Simulation summary

Within PET-OMAD-S (machine-learned potential), ZrSnS$_{3}$Te (P2$_{1}$, No. 4) (4:4 superlattice) is found to have a bulk modulus B of 10 GPa.

Within r2SCAN+D4, a nanosheet of BiSbTe$_{3}$ (bilayer, one layer rotated by 180°, Te directly above Te) (remark: doubtful) is found to have an electron affinity of 4.1 eV.

Within GGA-PBE, Zn$_{4}$S$_{2}$TeSe (P-4m2, No. 115) (1:1 superlattice) (remark: doubtful) is found to have a directionally averaged hole effective mass (harmonic mean) of 0.478 mₑ.

Experiment gives Au (Fm-3m) a plasma energy of 9.03 eV. Within r2SCAN+rVV10, face-centered cubic gold is found to have an orientationally averaged unscreened plasma frequency of 9.152 eV and a bulk resistivity × MFP, directional mean of 8.477 10⁻¹⁶ Ω m².